DFT (PBEsol) gives Co2Ni3Ag [P4/mmm] (+1.5% biaxial strain in the (001) plane) a magnetic moment per atom of 0.88 μ_B/atom. hybrid DFT (HSE06) predicts that HgMn₃SeTe₃ [P3m1] (remark: not the ground state) has a magnetic moment per atom of 1.88 μ_B/atom. r²SCAN+rVV10 gives IrMnTe₄ [P2/m] a magnetic moment per atom of 0.51 μ_B/atom. DFT (PBEsol) predicts that Sc₃Zr₂TiCo₆ [Cmmm] (biaxial ε∥ = -2.4%, (001) plane) (remark: doubtful: two programs disagree under PBEsol) has a magnetic moment per atom of 0.16 μ_B/atom. r²SCAN-L gives CoPtNi2N [P4/mmm] (remark: not the ground state) a magnetic moment per atom of 0.01 μ_B/atom. r²SCAN+rVV10 predicts that CuNiH₃ [Pm3̄m] (cell parameters taken from LiNiH₃) has a magnetic moment per atom of 0.00 μ_B/atom. hybrid DFT (HSE06) gives Sn2CuO2Cl2 [C2/m] a magnetic moment per atom of 0.14 μ_B/atom. r²SCAN+rVV10 gives In₂MnZnF₆ [Fm3̄m] (biaxial ε∥ = -1%, (110) plane) a magnetic moment per atom of 0.50 μ_B/atom. r²SCAN+rVV10 gives TaRhNiMn [I-4m2] (remark: not the ground state) a magnetic moment per atom of 0.94 μ_B/atom. HSE12s gives VC2 [P6/mmm] (on the lattice of VB2) a magnetic moment per atom of 0.50 μ_B/atom. LC-ωPBE predicts that MgMn₃SeTe₃ [C2] has a magnetic moment per atom of 0.00 μ_B/atom. AM05 gives CoIrNi₂Cu₈ [I4/mmm] a magnetic moment per atom of 0.19 μ_B/atom. PBEsol+SOC gives NiCo₄ [I4/m] a magnetic moment per atom of 1.42 μ_B/atom. DFT (r2SCAN) predicts that Fe₂Ni₂Tl [R3̄m] has a magnetic moment per atom of 1.41 μ_B/atom. rSCAN gives VNb₂Pt [P4₂/mmc] a magnetic moment per atom of 0.23 μ_B/atom. DFT (r2SCAN) predicts that NiSiO3 [R-3] has a magnetic moment per atom of 0.40 μ_B/atom. hybrid DFT (HSE06) predicts that TiAs [P-6m2] has a magnetic moment per atom of 0.46 μ_B/atom. HISS predicts that RbErTe2 [R-3m] has a magnetic moment per atom of 0.75 μ_B/atom. rMS-RPBEl predicts that ZrVP [P6̄2m] has a magnetic moment per atom of 0.44 μ_B/atom. HSE03 predicts that Mg₃Co₂Ga [P4/mmm] (remark: doubtful: it relaxed to a cell whose proportions differ from the given one's by over 8%) has a magnetic moment per atom of 0.60 μ_B/atom. HSE03 predicts that PtCoZnGa [F4̄3m] (remark: not the ground state) has a magnetic moment per atom of 0.42 μ_B/atom. r²SCAN+rVV10 gives Mg₄Mn₄Si₃Ge [I4mm] (+1.5% strain along the [110] axis, no transverse cell relaxation) (remark: not the ground state; doubtful: the cells may be in different spin or electronic states, so their differences needn't come from the stated change) a magnetic moment per atom of 0.88 μ_B/atom. DFT-LDA gives MnNi₅ [Cmmm] a magnetic moment per atom of 0.90 μ_B/atom. r²SCAN+D3(BJ) gives VSn₂S₅Se [P3m1] a magnetic moment per atom of 0.11 μ_B/atom.